{"formula": "polar Pca2₁ phase of HfO2 with 3.12 cat.% Mg and compensating vacancies on 1.56% of O sites", "case": "(001) layer strained biaxially by 0%, random alloy modelled by a single Hf31MgO63 SQS, no domain walls, long axis as 1 and polarization direction as 3, fluorite taken as the nonpolar reference", "xc": "r²SCAN+rVV10", "remark": "not checked against measurements", "elastic modulus C11 [GPa]": 393, "elastic modulus C22 [GPa]": 404, "elastic modulus C33 [GPa]": 403, "elastic modulus C23 [GPa]": 132, "elastic modulus C13 [GPa]": 117, "elastic modulus C12 [GPa]": 151}
{"formula": "o-HfO2 (Pca2₁, polar) with 3.12% of O sites vacant and uncompensated", "case": "(111) thin film biaxially strained by 0%, Hf32O62 simulation cell, single-domain state, x_1 along the long axis, x_3 along P measured from fluorite", "xc": "r²SCAN+rVV10", "remark": "not checked against measurements", "elastic modulus C11 [GPa]": 406, "elastic modulus C22 [GPa]": 403, "elastic modulus C33 [GPa]": 375, "elastic modulus C23 [GPa]": 127, "elastic modulus C13 [GPa]": 118, "elastic modulus C12 [GPa]": 158}
{"formula": "La-doped wurtzite GaN with La on 33.3% of cation sites", "case": "(0001) film, -3% biaxial strain, one Ga32La16N48 SQS, single-domain", "xc": "DFT-LDA", "remark": "not checked against measurements", "elastic modulus C11 [GPa]": 209, "elastic modulus C12 [GPa]": 123, "elastic modulus C13 [GPa]": 105, "elastic modulus C33 [GPa]": 237, "elastic modulus C44 [GPa]": 33}
{"formula": "(Na, In)-codoped w-ZnO with Na on 4.17% and In on 4.17% of cation sites", "case": "zero stress, single Zn44Na2In2O48 SQS, monodomain state", "xc": "HSE06 hybrid DFT", "remark": "not checked against measurements", "elastic modulus C11 [GPa]": 201, "elastic modulus C12 [GPa]": 115, "elastic modulus C13 [GPa]": 100, "elastic modulus C33 [GPa]": 198, "elastic modulus C44 [GPa]": 41}
{"formula": "polar Pca2₁ phase of HfO2 with 3.12 cat.% Sr and compensating vacancies on 1.56% of O sites", "case": "(111) layer strained biaxially by +3%, random alloy modelled by a single Hf31SrO63 SQS, no domain walls, long axis as 1 and polarization direction as 3, fluorite taken as the nonpolar reference", "xc": "r2SCAN meta-GGA", "remark": "not checked against measurements", "elastic modulus C11 [GPa]": 58, "elastic modulus C22 [GPa]": 325, "elastic modulus C33 [GPa]": 312, "elastic modulus C23 [GPa]": 66, "elastic modulus C13 [GPa]": -38, "elastic modulus C12 [GPa]": 5}
{"formula": "polar orthorhombic (Pca21) Hf0.5Zr0.5O2 with Ce on 12.5% of the cation sites", "case": "(111) layer strained biaxially by -2%, random alloy modelled by a single Hf14Zr14Ce4O64 SQS, no domain walls, long axis as 1 and polarization direction as 3, fluorite taken as the nonpolar reference", "xc": "DFT-LDA", "remark": "not checked against measurements", "elastic modulus C11 [GPa]": 417, "elastic modulus C22 [GPa]": 411, "elastic modulus C33 [GPa]": 394, "elastic modulus C23 [GPa]": 156, "elastic modulus C13 [GPa]": 161, "elastic modulus C12 [GPa]": 186}
{"formula": "polar orthorhombic (Pca21) ZrO2 with Ga on 6.25% of the cation sites, Sc on 6.25% of the cation sites and compensating vacancies on 3.12% of the O sites", "case": "stress-free, one quasi-random Zr28Ga2Sc2O62 cell, single domain, axis 1 the long one and 3 along the polarization as counted from fluorite", "xc": "HSE06 hybrid DFT", "remark": "not checked against measurements; the polar phase is strongly distorted", "elastic modulus C11 [GPa]": 281, "elastic modulus C22 [GPa]": 381, "elastic modulus C33 [GPa]": 379, "elastic modulus C23 [GPa]": 133, "elastic modulus C13 [GPa]": 91, "elastic modulus C12 [GPa]": 120}
{"formula": "Sc-doped wurtzite AlN with Sc on 25% of cation sites", "case": "(0001) film, +3% biaxial strain, one Al36Sc12N48 SQS, single-domain", "xc": "r²SCAN+rVV10", "remark": "not checked against measurements", "elastic modulus C11 [GPa]": 300, "elastic modulus C12 [GPa]": 124, "elastic modulus C13 [GPa]": 125, "elastic modulus C33 [GPa]": 175, "elastic modulus C44 [GPa]": 126}
{"formula": "polar Pca2₁ phase of Hf0.5Zr0.5O2 with 12.5 cat.% Sc and compensating vacancies on 3.12% of O sites", "case": "(111) layer strained biaxially by -2%, random alloy modelled by a single Hf14Zr14Sc4O62 SQS, no domain walls, long axis as 1 and polarization direction as 3, fluorite taken as the nonpolar reference", "xc": "DFT (PBEsol)", "remark": "not checked against measurements; the polar phase is strongly distorted", "elastic modulus C11 [GPa]": 349, "elastic modulus C22 [GPa]": 407, "elastic modulus C33 [GPa]": 424, "elastic modulus C23 [GPa]": 146, "elastic modulus C13 [GPa]": 126, "elastic modulus C12 [GPa]": 159}
{"formula": "ZrO2:(Y,Ta) in the polar Pca2₁ phase, on 6.25% and 6.25% of cation sites respectively", "case": "(001) layer strained biaxially by +2%, random alloy modelled by a single Zr28Y2Ta2O64 SQS, no domain walls, long axis as 1 and polarization direction as 3, fluorite taken as the nonpolar reference", "xc": "DFT (PBEsol)", "remark": "not checked against measurements", "elastic modulus C11 [GPa]": 230, "elastic modulus C22 [GPa]": 339, "elastic modulus C33 [GPa]": 325, "elastic modulus C23 [GPa]": 103, "elastic modulus C13 [GPa]": 67, "elastic modulus C12 [GPa]": 69}
{"formula": "wurtzite GaN with Mg on 25% of the cation sites and Sn on 25% of the cation sites", "case": "stress-free, one quasi-random Ga24Mg12Sn12N48 cell, single domain", "xc": "r²SCAN+rVV10", "remark": "not checked against measurements", "elastic modulus C11 [GPa]": 278, "elastic modulus C12 [GPa]": 115, "elastic modulus C13 [GPa]": 91, "elastic modulus C33 [GPa]": 284, "elastic modulus C44 [GPa]": 74}
{"formula": "Sc-doped wurtzite GaN with Sc on 4.17% of cation sites", "case": "zero stress, single Ga46Sc2N48 SQS, monodomain state", "xc": "DFT-LDA", "remark": "not checked against measurements", "elastic modulus C11 [GPa]": 353, "elastic modulus C12 [GPa]": 139, "elastic modulus C13 [GPa]": 106, "elastic modulus C33 [GPa]": 383, "elastic modulus C44 [GPa]": 92}
{"formula": "polar orthorhombic (Pca21) HfO2 with Ta on 12.5% of the cation sites and N on 6.25% of the anion sites", "case": "stress-free, one quasi-random Hf28Ta4O60N4 cell, single domain, axis 1 the long one and 3 along the polarization as counted from fluorite", "xc": "r2SCAN meta-GGA", "remark": "not checked against measurements", "elastic modulus C11 [GPa]": 387, "elastic modulus C22 [GPa]": 424, "elastic modulus C33 [GPa]": 425, "elastic modulus C23 [GPa]": 139, "elastic modulus C13 [GPa]": 111, "elastic modulus C12 [GPa]": 143}
{"formula": "(In, La)-codoped w-AlN with In on 12.5% and La on 12.5% of cation sites", "case": "zero stress, single Al36In6La6N48 SQS, monodomain state", "xc": "DFT-LDA", "remark": "not checked against measurements", "elastic modulus C11 [GPa]": 285, "elastic modulus C12 [GPa]": 131, "elastic modulus C13 [GPa]": 110, "elastic modulus C33 [GPa]": 286, "elastic modulus C44 [GPa]": 76}
{"formula": "B-doped wurtzite Al0.67Sc0.33N with B on 16.7% of cation sites", "case": "(0001) film, +2% biaxial strain, one Al24Sc16B8N48 SQS, single-domain", "xc": "r2SCAN meta-GGA", "remark": "not checked against measurements", "elastic modulus C11 [GPa]": 252, "elastic modulus C12 [GPa]": 122, "elastic modulus C13 [GPa]": 115, "elastic modulus C33 [GPa]": 172, "elastic modulus C44 [GPa]": 104}
{"formula": "polar orthorhombic (Pca21) ZrO2 with Gd on 6.25% of the cation sites and compensating vacancies on 1.56% of the O sites", "case": "(001) film at -2% biaxial strain, one quasi-random Zr30Gd2O63 cell, single domain, axis 1 the long one and 3 along the polarization as counted from fluorite", "xc": "r2SCAN meta-GGA", "remark": "not checked against measurements", "elastic modulus C11 [GPa]": 379, "elastic modulus C22 [GPa]": 392, "elastic modulus C33 [GPa]": 416, "elastic modulus C23 [GPa]": 153, "elastic modulus C13 [GPa]": 126, "elastic modulus C12 [GPa]": 189}